r2SCAN gives W on In's site near the interface of amorphous Al2O3 on bixbyite In2O3(001) (3.7 Å into the bixbyite In2O3 from interface 1) (remark: one site in one model; shallow levels aren't counted) a most stable charge state from the valence-band maximum to the conduction-band minimum of bixbyite In2O3 of 3 e.